Formula	Space group	Functional	Result
Mn₁₂Th	I4̄m2, tetragonal	r²SCAN	elastic tensor component C11 177 GPa; elastic tensor component C12 -0.1 GPa; elastic tensor component C13 32.5 GPa; elastic tensor component C33 125 GPa; elastic tensor component C44 58.6 GPa; elastic tensor component C66 38.0 GPa
V2RuN	R3m	r²SCAN	(ρλ)_max (worst transport axis) 13.7 ×10⁻¹⁶ Ω m²
AuGa₂Ti₃	P4/mmm, tetragonal	r²SCAN	electronic DOS at the Fermi energy 0.71 per eV per atom
Mo3Mn8Ru	P3m1	r²SCAN	mean atomic volume 13.2 Å³/atom
AuBa₂LuO₆	Fm3̄m, cubic	r²SCAN	Ba 5p orbital occupancy per atom 5.9; mean energy of the filled barium 5p states measured from the valence band edge -10.35 eV; Lu 5d orbital occupancy per atom 1.4; mean energy of the filled lutetium 5d states measured from the valence band edge -2.61 eV; Lu 4f orbital occupancy per atom 14; mean energy of the filled lutetium 4f states measured from the valence band edge -1.85 eV
GaKO₆Se₂	Pnma, orthorhombic	r²SCAN	elastic tensor component C44 28.0 GPa; elastic tensor component C55 36.5 GPa; elastic tensor component C66 31.7 GPa
Ag₄PtY₅	P4/mmm, tetragonal	r²SCAN	electronic DOS at the Fermi energy 0.60 per eV per atom
HfMn3Rh4	Im-3m	r²SCAN	hafnium 5d density of states at the Fermi energy per eV per hafnium atom 0.26; manganese 3d density of states at the Fermi energy per eV per manganese atom 0.38; rhodium 4d density of states at the Fermi energy per eV per rhodium atom 0.44
MgHf2MnIr2Al2	P-4m2	r²SCAN	intraband plasma frequency 1.18 eV; rms band velocity at the Fermi level 2.19 ×10⁵ m/s; λ × ρ_0 84.8 ×10⁻¹⁶ Ω m²; smallest intraband plasma frequency 0.90 eV; maximum plasma frequency 1.30 eV; figure of merit ρλ along the optimal transport axis 73.0 ×10⁻¹⁶ Ω m²
Ni₇Si₂Y₃	R3̄m, rhombohedral	r²SCAN	mean Bader atomic volume of yttrium 14.5 Å³; mean Bader atomic volume of nickel 14.9 Å³; mean Bader atomic volume of silicon 12.8 Å³
CuMn₃Ti₄	P4/mmm, tetragonal	r²SCAN	interband ε_2 at 3 eV 20; interband ε_2 at 5 eV 11
Ca3InBi2N	Immm	r²SCAN+rVV10	electronic DOS at the Fermi energy 0.096 per eV per atom
GeORb₂Se₂	C2/m, monoclinic	r²SCAN+rVV10	main component V_zz of the EFG tensor at Ge 8.72 ×10²¹ V/m²; electric field gradient asymmetry η at the germanium nucleus 0.24; size of the Ge NMR quadrupolar coupling C_Q 41.3 MHz; highest zero-field quadrupole resonance frequency of the Ge nuclei 6.86 MHz; main component V_zz of the EFG tensor at O -9.49 ×10²¹ V/m²; electric field gradient asymmetry η at the oxygen nucleus 0.86
CuLa₂Sb₄	P4̄m2, tetragonal	r²SCAN+rVV10	ρ_calc 7.12 g cm⁻³
Cs₂IrNiO₆	P3̄m1, trigonal	r²SCAN+U	E above hull 66 meV per atom; ρ_calc 5.77 g cm⁻³; SOC-corrected formation energy -1.160 eV atom⁻¹
Ti2AsSe2	R-3m	r²SCAN+rVV10	real part of the dielectric constant at a wavelength of 633 nm 6.0; Im(ε) at 633 nm 9.3